Simulation summary

According to SCAN, TaVCSi [No. 160] (P = 5 GPa) has a density of states within about 0.2 eV of the Fermi energy of 0.878 states/eV per atom and an average band velocity magnitude at EF of 3.531 10⁵ m/s.

At the DFT-PBEsol level, TaNbN2 [P-6] shows a density of states within about 0.4 eV of the Fermi energy of 0.119 states/eV per atom.

At the DFT-PBE level, Zr6CN3 [R3] shows a density of states within about 0.2 eV of the Fermi energy of 0.622 states/eV per atom.

According to DFT-PBEsol, LiAlO₂ (lithium aluminate) [No. 92] (biaxially strained by +1% in the (001) plane, cell otherwise fixed) has a theoretical direct band gap of 4.524 eV.

According to DFT-PBE, W₆RuPt [No. 123] (remark: doubtful: it includes the strain energy of another functional's geometry) has a heat of formation of 0.14 eV per atom.

At the GLLB-SC level, Ga₅AlP₆ [No. 8] ((001) in-plane biaxial strain of -1%) shows a direction-averaged hole mass mh (harmonic mean) of 0.270 m_0.

According to DFT-PBE, Fe₂Co₃Pt [No. 65] ((001) in-plane biaxial strain of -3%) has a density of states within about 0.2 eV of the Fermi energy of 0.942 states/eV per atom, an electron spin polarization in an energy window around EF of -66.36 %, a max. atomic spin moment ms of 2.809 μ_B, an E_strain of 4.709 meV atom⁻¹ and an average in-plane stress (tensile positive) of 0.166 GPa.

At the DFT (LDA) level, Gd₂OSe₂ [No. 62] shows a max. atomic spin moment ms of 6.867 μ_B.

At the DFT (LDA) level, HfTi₃Si₄ [No. 31] ((001) in-plane biaxial strain of -1.5%) (remark: doubtful: the average over energy may be far from the value at the Fermi level itself, and can even change the other way) shows a density of states within about 0.4 eV of the Fermi energy of 0.352 states/eV per atom.

At the DFT-PBEsol level, Na₄CuPdF₈ [No. 2] ((100) in-plane biaxial strain of +0.8%) shows a magnetic moment of 0.07 μB/atom.

At the DFT-r2SCAN level, Ta₅NbN₃ [No. 8] ((001) in-plane biaxial strain of -1%) shows a mean atomic volume of 13.2 Å³/atom.

As measured, TiTe2 (P-3m1) has a formation enthalpy of -50.9 kcal/mol. According to SevenNet-l3i5 (machine-learned potential), TiTe₂ (titanium ditelluride) [No. 227] has a heat of formation of -0.70 eV per atom.